Simulation summary

The (001) facet of monoclinic Ge$_2$Si (C2/c) (slab thickness 16.2 Å, H-passivated) was studied in HSE06@PBE, where its theoretical direct gap E$_g$,dir equals 1.393 eV.
Within PBE, an O atom occupying a N lattice site (O$_{\mathrm{N}}$) (site 2 of 2) in delta3-molybdenum mononitride (substitution level 1/16) is found to have a lattice parameter a of 5.734 angstrom, a lattice constant c of 5.689 angstrom, an average nearest-neighbor distance at the 6-coordinate dopant site of 2.248 angstrom and a volume change per atom of 0.249 %.
monoclinic ordered Ge$_{0.5}$Sn$_{2.5}$N$_4$ (Pm) was studied in HSE06@PBE, where its theoretical bandgap energy equals 1.41 eV.
Within rev-vdW-DF2, a (11-20)-oriented slab of HfWC (thickness t ≈ 8 Å) is found to have a work function φ of 3.74 eV.
A neutral In vacancy (next to 4 P) in In3Al2P4Sb (P1) (30-atom cell) was studied in r2SCANh, where its theoretical widest DOS gap near the Fermi level E$_F$ equals 0.962 eV, its net spin magnetisation per cell equals 1 Bohr magnetons and its maximum local spin moment equals 0.173 Bohr magnetons.
Within HSE06@PBE, monoclinic LaYTa$_2$O$_8$ (C2) is found to have a theoretical widest DOS gap near the Fermi level E$_F$ of 5.979 eV and a theoretical highest occupied to lowest unoccupied eigenvalue gap of 5.979 eV.
Mg4Cd2SSe2Te3 (Cm) was studied in HSE06@PBE, where its theoretical bandgap energy equals 1.88 eV.
The (11-20) facet of trigonal RuCoNi (P3m1) (6.4 Å thick film) was studied in MACE-MPA-0 (machine-learned potential), where its surface energy equals 2.43 J m-2.
The (010) facet of monoclinic ordered InAs$_{0.5}$Sb$_{0.5}$ (Cm) (11.4 Å thick film) was studied in PBE, where its electronic density of states near the Fermi level (within about 0.2 eV) equals 0.442 states/eV per atom.
Within LDA (VWN), a (10-10) film of TaMoN2 (about 7 Å thick) is found to have a theoretical bandgap energy of 0.00 eV.
Within PBE+D3(BJ), the (110) surface of chalcopyrite ZnGeP2 (I-42d) (5.8 Å film) is found to have an E$_{vac}$ − E$_{VBM}$ of 5.40 eV.
The (110) facet of tetragonal Fe$_2$CoNi (P4/mmm) (3.4 Å thick film) was studied in LDA, where its surface energy equals 3.10 J m-2.
Within PBE+D3(BJ), a 2D sheet of monoclinic Nb$_2$SeS$_3$Br$_4$ (Cm) (1-layer slab) is found to have a cleavage energy of 0.28 J m-2.
Within LAK, a neutral Ba vacancy in BaSn3 (P63/mmc) (24-atom cell) is found to have an electronic density of states near the Fermi level (within about 0.4 eV) of 0.447 states/eV per atom.
Within PBEsol, the (110) facet of anatase-type zirconium dioxide (7.1 Å thick film) is found to have an E$_{vac}$ − E$_{VBM}$ of 5.90 eV.
Within PBE+D3(BJ), a P atom occupying a Se lattice site (P$_{\mathrm{Se}}$) in trigonal hafnium diselenide (P-3m1) (12.5% P doping, -3% biaxial strain in the (0001) plane) is found to have a lattice parameter a of 3.604 angstrom, a lattice constant c of 6.022 angstrom, an average nearest-neighbor distance at the 3-coordinate dopant site of 2.546 angstrom and a volume change per atom of -1.850 %.
Within PBEsol, a neutral Al antisite on the Co site (Al$_{\mathrm{Co}}$) in rhombohedral cobalt aluminide (R-3m) (32-site supercell) is found to have a mean outward relaxation of the nearest neighbours around the defect of 0.040 angstrom and a maximum host-atom displacement Δr$_{max}$ of 0.114 angstrom.
The neutral Ru self-interstitial (Ru$_{\mathrm{i}}$) in orthorhombic BaSrRu$_2$O$_6$ (Amm2) (30-site supercell) was studied in PBEsol, where its electronic density of states near the Fermi level (within about 0.4 eV) equals 0.437 states/eV per atom.
monoclinic Sr$_2$RuPbO$_6$ (C2/m) was studied in PBE, where its volume per atom equals 13.7 Å^3/atom.
A neutral Sc antisite on the In site (Sc$_{\mathrm{In}}$) in rhombohedral ordered Sc$_{0.5}$In$_{0.5}$N (R-3m) (32-site supercell) was studied in r2SCAN, where its mean outward relaxation of the nearest neighbours around the defect equals -0.033 angstrom and its maximum host-atom displacement Δr$_{max}$ equals 0.050 angstrom.
A 2D sheet of MnPtSe$_4$ was studied in LDA, where its net magnetization equals 0.50 μ_B/atom.
Heusler FeCo$_2$Si was studied in PBEsol, where its net magnetization equals 1.32 μ_B/atom. Experimentally, FeCo2Si (Fm-3m) has a saturation moment per atom of 1.477 μB (L2_1, 10.2 K).
A neutral N vacancy (next to 3 Ge) in Ge3Si3N8 (P-6) (28-atom cell) was studied in PBE, where its theoretical widest DOS gap near the Fermi level E$_F$ equals 1.544 eV and its theoretical highest occupied to lowest unoccupied eigenvalue gap equals 0.000 eV.
Within MACE-MPA-0 (machine-learned potential), orthorhombic PdPtSiGe (Pmc2$_1$) is found to have a formation energy per atom of -0.54 eV atom⁻¹.